| Crystal | System | Functional | Remark | Result |
|---|---|---|---|---|
| amorphous In-Ga-Zn-O (In:Ga:Zn = 3:1:2) | H atom (neighbours In at 1.84 Å (which has 4 O), In at 2.25 Å (3 O); nearest O at 2.70 and 2.95 Å) at an O vacancy holding one H (charge 0; as H on metal; the missing O was bonded to 3 In; nearest metals In at 2.0 Å, In at 2.2 Å, In at 2.4 Å, Zn at 3.4 Å and Zn at 3.5 Å) | HSE06 on r²SCAN geometries | not checked against measurements; a learned potential made the glass; it may ionize in a larger cell; this form is never the stable one in HSE06 | isotropic ¹H hyperfine coupling 51.8 MHz; principal ¹H hyperfine value (smallest in size) 44.4 MHz; principal ¹H hyperfine value (middle in size) 45.4 MHz; principal ¹H hyperfine value (largest in size) 65.7 MHz |
| low-density a-InGaZnO4 (ρ = 5.24 g/cm³) | H atom (neighbours Zn at 1.69 Å (which has 4 O), In at 2.18 Å (5 O); nearest O at 2.27 and 2.44 Å) with the most spin in its sphere at interstitial H (charge 0; as H on metal; nearest metals Zn at 1.7 Å, In at 2.2 Å, Zn at 2.5 Å, Ga at 2.8 Å and In at 3.1 Å) | HSE06 on r²SCAN geometries | a learned potential made the glass; the structure isn't a minimum in HSE06; this form is never the stable one in HSE06 | isotropic ¹H hyperfine coupling 816 MHz; principal ¹H hyperfine value (smallest in size) 812 MHz; principal ¹H hyperfine value (middle in size) 817 MHz; principal ¹H hyperfine value (largest in size) 819 MHz |
| amorphous Ga-Zn oxide (Ga:Zn = 1:5) | H atom (neighbours Ga at 1.59 Å (which has 3 O), Zn at 1.82 Å (3 O); nearest O at 2.62 and 2.88 Å) at an O vacancy holding two H (charge +1; as two H on metals; the missing O was bonded to 2 Ga and 1 Zn; nearest metals Ga at 1.7 Å, Zn at 1.8 Å, Ga at 2.9 Å, Zn at 3.5 Å and Zn at 3.5 Å) | HSE06 on r²SCAN geometries | a learned potential made the glass; this form is never the stable one in HSE06 | isotropic ¹H hyperfine coupling 48.5 MHz; principal ¹H hyperfine value (smallest in size) 45.4 MHz; principal ¹H hyperfine value (middle in size) 47.1 MHz; principal ¹H hyperfine value (largest in size) 53.1 MHz |
| amorphous In-Ga-Zn-O (In:Ga:Zn = 2:1:1) | H that isn't a hydroxyl's at an O vacancy holding one H (charge 0; with one electron trapped on metals) | HSE06 on r²SCAN geometries | not checked against measurements; a learned potential made the glass; such forms are almost never the stable ones; some sites may ionize in a larger cell; some sites ionize in HSE06 | isotropic ¹H hyperfine coupling (mean over 4 sites) 81 MHz; isotropic ¹H hyperfine coupling (lowest of 4 sites) 10 MHz; isotropic ¹H hyperfine coupling (highest of 4 sites) 217 MHz; scatter (1σ) of the isotropic ¹H hyperfine coupling (over 4 sites) 97 MHz |
| amorphous Ga-Zn-O with Ga:Zn = 1:1 | H atom (neighbours Ga at 1.60 Å (which has 3 O), Zn at 2.03 Å (4 O); nearest O at 2.52 and 2.71 Å) at an O vacancy holding one H (charge 0; as H on metal; the missing O was bonded to 2 Ga and 1 Zn; nearest metals Zn at 1.9 Å, Ga at 1.9 Å, Ga at 2.3 Å, Zn at 3.3 Å and Ga at 3.3 Å) | LAK on r²SCAN geometries | not checked against measurements; a learned potential made the glass; this form is never the stable one in HSE06 | isotropic ¹H hyperfine coupling 10.4 MHz; principal ¹H hyperfine value (smallest in size) 9.2 MHz; principal ¹H hyperfine value (middle in size) 9.8 MHz; principal ¹H hyperfine value (largest in size) 12.2 MHz |
| amorphous In-Ga-Zn-O (In:Ga:Zn = 5:1:6) | H atom (nearest O at 0.972 and 2.65 Å; its O has Zn at 2.05 Å (which has 4 O), In at 2.30 Å (5 O), In at 2.33 Å (5 O)) at an O vacancy holding two H (charge +1; as one H on metal and a hydroxyl; the missing O was bonded to 2 In and 1 Ga; nearest metals Ga at 1.9 Å, In at 2.4 Å, In at 2.5 Å, Zn at 3.2 Å and Zn at 3.7 Å) | HSE06 on r²SCAN geometries | not checked against measurements; a learned potential made the glass; this form is never the stable one in HSE06 | isotropic ¹H hyperfine coupling -15.9 MHz; principal ¹H hyperfine value (smallest in size) 7.9 MHz; principal ¹H hyperfine value (middle in size) -24.7 MHz; principal ¹H hyperfine value (largest in size) -30.8 MHz |
| amorphous In-Ga-Zn oxide (In:Ga:Zn = 1:3:2) | H atom (neighbours Zn at 1.75 Å (which has 4 O); nearest O at 2.31 and 2.40 Å) with the most spin in its sphere at interstitial H (charge 0; as H on metal; nearest metals Zn at 1.7 Å, Ga at 2.8 Å, Ga at 2.8 Å, Zn at 3.0 Å and Zn at 3.1 Å) | r2SCAN | a learned potential made the glass; the structure isn't a minimum in HSE06; this form is never the stable one in HSE06 | isotropic ¹H hyperfine coupling 1037 MHz; principal ¹H hyperfine value (smallest in size) 1035 MHz; principal ¹H hyperfine value (middle in size) 1036 MHz; principal ¹H hyperfine value (largest in size) 1040 MHz |
| amorphous In-Ga-O with In:Ga = 1:5 | H atom (neighbours Ga at 1.66 Å (which has 4 O), Ga at 1.77 Å (4 O); nearest O at 2.62 and 2.66 Å) at an O vacancy holding one H (charge 0; as H on metal; the missing O was bonded to 3 Ga; nearest metals Ga at 1.8 Å, Ga at 1.8 Å, Ga at 2.4 Å, Ga at 3.4 Å and Ga at 3.5 Å) | LAK on r²SCAN geometries | not checked against measurements; a learned potential made the glass; this form is never the stable one in HSE06 | isotropic ¹H hyperfine coupling 5.7 MHz; principal ¹H hyperfine value (smallest in size) 4.6 MHz; principal ¹H hyperfine value (middle in size) 5.1 MHz; principal ¹H hyperfine value (largest in size) 7.4 MHz |
| amorphous In-Ga-Zn-O (In:Ga:Zn = 2:1:3) | H atom (neighbours Zn at 1.70 Å (which has 3 O), In at 2.02 Å (4 O), In at 2.32 Å (5 O); nearest O at 2.72 and 2.92 Å) at an O vacancy holding one H (charge 0; as H on metal; the missing O was bonded to 2 In and 1 Zn; nearest metals Zn at 1.8 Å, In at 2.1 Å, In at 2.3 Å, In at 3.4 Å and Zn at 3.4 Å) | LAK on r²SCAN geometries | not checked against measurements; a learned potential made the glass; it may ionize in a larger cell; this form is never the stable one in HSE06 | isotropic ¹H hyperfine coupling 91 MHz; principal ¹H hyperfine value (smallest in size) 88.0 MHz; principal ¹H hyperfine value (middle in size) 88.0 MHz; principal ¹H hyperfine value (largest in size) 98.0 MHz |
| amorphous Ga-Zn-O with Ga:Zn = 2:1 | H atom (neighbours Ga at 1.60 Å (which has 3 O), Ga at 2.00 Å (3 O); nearest O at 2.62 and 2.83 Å) at an O vacancy holding one H (charge 0; as H on metal; the missing O was bonded to 3 Ga; nearest metals Ga at 1.6 Å, Ga at 2.1 Å, Ga at 2.1 Å, Zn at 3.4 Å and Ga at 3.5 Å) | HSE06 on r²SCAN geometries | not checked against measurements; a learned potential made the glass; this form is never the stable one in HSE06 | isotropic ¹H hyperfine coupling 67.9 MHz; principal ¹H hyperfine value (smallest in size) 56.9 MHz; principal ¹H hyperfine value (middle in size) 58.9 MHz; principal ¹H hyperfine value (largest in size) 88.0 MHz |
| amorphous In-Ga-Zn-O (In:Ga:Zn = 1:2:1) | H atom (neighbours Ga at 1.58 Å (which has 3 O); nearest O at 2.45 and 2.64 Å) at an O vacancy holding one H (charge 0; as H on metal; the missing O was bonded to 2 Ga and 1 Zn; nearest metals Ga at 1.6 Å, Zn at 2.1 Å, Ga at 2.3 Å, Ga at 3.1 Å and Zn at 3.1 Å) | LAK on r²SCAN geometries | not checked against measurements; a learned potential made the glass; this form is never the stable one in HSE06 | isotropic ¹H hyperfine coupling 37.5 MHz; principal ¹H hyperfine value (smallest in size) 34.2 MHz; principal ¹H hyperfine value (middle in size) 35.6 MHz; principal ¹H hyperfine value (largest in size) 42.5 MHz |
| Ga2O3 (amorphous) | H atom (neighbours Ga at 1.69 Å (which has 4 O), Ga at 1.93 Å (3 O), Ga at 2.06 Å (3 O); nearest O at 2.42 and 2.46 Å) at an O vacancy holding one H (charge 0; as H on metal; the missing O was bonded to 3 Ga; nearest metals Ga at 1.6 Å, Ga at 1.8 Å, Ga at 2.0 Å, Ga at 3.2 Å and Ga at 3.4 Å) | LAK on r²SCAN geometries | not checked against measurements; a learned potential made the glass; this form is never the stable one in HSE06 | isotropic ¹H hyperfine coupling 127 MHz; principal ¹H hyperfine value (smallest in size) 113 MHz; principal ¹H hyperfine value (middle in size) 116 MHz; principal ¹H hyperfine value (largest in size) 154 MHz |
| amorphous In-Ga-Zn-O (In:Ga:Zn = 1:3:6) | H atom (neighbours Zn at 1.76 Å (which has 4 O), Zn at 1.81 Å (3 O), Zn at 2.11 Å (4 O); nearest O at 2.32 and 2.52 Å) with the most spin in its sphere at interstitial H (charge 0; as H on metal; nearest metals Zn at 1.8 Å, Zn at 1.8 Å, Zn at 2.1 Å, Zn at 2.4 Å and Ga at 3.0 Å) | r2SCAN | a learned potential made the glass; the structure isn't a minimum in HSE06; this form is never the stable one in HSE06 | isotropic ¹H hyperfine coupling 568 MHz; principal ¹H hyperfine value (smallest in size) 567 MHz; principal ¹H hyperfine value (middle in size) 568 MHz; principal ¹H hyperfine value (largest in size) 571 MHz |
| amorphous In-Zn-O with In:Zn = 1:5 | H atom (neighbours Zn at 1.69 Å (which has 3 O), Zn at 1.76 Å (4 O); nearest O at 2.41 and 2.55 Å) at an O vacancy holding one H (charge 0; as H on metal; the missing O was bonded to 1 In and 2 Zn; nearest metals In at 1.7 Å, Zn at 2.2 Å, Zn at 2.5 Å, Zn at 2.6 Å and Zn at 3.1 Å) | HSE06 on r²SCAN geometries | not checked against measurements; a learned potential made the glass; this form is never the stable one in HSE06 | isotropic ¹H hyperfine coupling 56.7 MHz; principal ¹H hyperfine value (smallest in size) 55.0 MHz; principal ¹H hyperfine value (middle in size) 55.3 MHz; principal ¹H hyperfine value (largest in size) 59.9 MHz |
| amorphous In-Ga-Zn-O (In:Ga:Zn = 4:1:1) | H atom (neighbours Zn at 1.75 Å (which has 4 O), Ga at 1.80 Å (4 O), In at 2.40 Å (4 O); nearest O at 2.52 and 2.55 Å) at an O vacancy holding one H (charge 0; as H on metal; the missing O was bonded to 2 In, 1 Ga and 1 Zn; nearest metals Zn at 1.9 Å, In at 1.9 Å, Zn at 2.7 Å, In at 2.7 Å and In at 3.5 Å) | r2SCAN | not checked against measurements; a learned potential made the glass; it may ionize in a larger cell; this form is never the stable one in HSE06 | isotropic ¹H hyperfine coupling 39.1 MHz; principal ¹H hyperfine value (smallest in size) 37.6 MHz; principal ¹H hyperfine value (middle in size) 37.8 MHz; principal ¹H hyperfine value (largest in size) 41.9 MHz |
| amorphous Ga-Zn-O with Ga:Zn = 5:1 | H atom (neighbours Ga at 1.68 Å (which has 4 O), Zn at 1.82 Å (4 O); nearest O at 2.50 and 2.60 Å) at an O vacancy holding one H (charge 0; as H on metal; the missing O was bonded to 2 Ga and 1 Zn; nearest metals Ga at 1.9 Å, Ga at 2.0 Å, Zn at 2.3 Å, Ga at 3.2 Å and Ga at 3.3 Å) | r2SCAN | not checked against measurements; a learned potential made the glass; it may ionize in a larger cell; this form is never the stable one in HSE06 | isotropic ¹H hyperfine coupling 78.9 MHz; principal ¹H hyperfine value (smallest in size) 72.3 MHz; principal ¹H hyperfine value (middle in size) 74.4 MHz; principal ¹H hyperfine value (largest in size) 90.0 MHz |